1. NaLiNb2O6 in R3, Hg substituting for Li, 1 in 4: GGA-PBEsol (remark: doubtful: a missing or small moment may come from starting with too little spin, or none) calculated width of the largest electronic gap close to EF 2.387 eV, calculated HOMO-LUMO gap 0.000 eV
2. LiAlS2 (lithium aluminum disulfide) in R3m, (11-20) face, 7.6 Å thick film: PBE+D3(BJ) (remark: doubtful: it includes the strain energy of another functional's geometry) surface energy σ 0.55 J/m²
3. L12 Co3Ti in Pm-3m, (111) face, 8.2 Å thick film: GGA-PBE total magnetic moment per atom 0.70 Bohr magnetons per atom
4. Al12Mo in Im-3: optB88-vdW mean density of states in a window of roughly ±0.4 eV centred on EF 0.314 states/eV per atom
5. hcp ruthenium metal in P63/mmc, (0001) face, 8.6 Å thick film: r2SCAN meta-GGA mean density of states in a window of roughly ±0.2 eV centred on EF 1.228 states/eV per atom
6. GeSi7 in R3, substitutional carbon on the germanium site, substitution level 1/4: GFN1-xTB (tight binding) mean density of states in a window of roughly ±0.4 eV centred on EF 0.228 states/eV per atom
7. rock-salt hafnium monocarbide in Fm-3m, neutral carbon self-interstitial, in the carbon-rich limit, using a cell of 32 atoms: MACE-MPA-0 (machine-learned potential) (remark: doubtful) ΔEf 4.15 eV
8. B1 manganese monoxide, (110) face, 6.3 Å thick film: GGA-PBE (remark: not the ground state) mean density of states in a window of roughly ±0.2 eV centred on EF 0.560 states/eV per atom, spin polarization near the Fermi level 31.82 %, largest single-site spin moment (m_max) 4.388 μ_B
9. Si2CN4 in Aea2, neutral hydrogen in an interstitial position, pure-element reservoirs, 28-atom supercell: MACE-MPA-0+D3(BJ) (machine-learned potential) ΔEf -0.07 eV
10. B3 magnesium selenide, (110) face, 8.4 Å thick film: HSE06@PBE E_vac − E_VBM 6.87 eV
11. SnSi2Ge3 in P1, neutral germanium antisite on the tin site (site 2 of 2), 24-atom supercell: GGA-PBEsol mean outward relaxation of the nearest neighbours around the defect -0.110 Å, maximum atomic displacement in the host lattice 0.150 Å
12. Ti4LiKO8 in F-43m: GGA-PBE mean density of states in a window of roughly ±0.4 eV centred on EF 0.372 states/eV per atom
13. PtSSe in C2/m, substitutional antimony on the sulfur site, substitution level 1/12: PBE+D3(BJ) substitutional energy 0.11 eV
14. MnCdCl4 in C2/m: rev-vdW-DF2 largest single-site spin moment (m_max) 4.435 μ_B
15. NaNCO in R3m, (11-20) face, 5.2 Å thick film: DFT-LDA calculated lowest direct bandgap 4.409 eV
16. Al2Fe3Mo3C2 in P-4m2: GGA-PBE ΔEf -0.04 eV per atom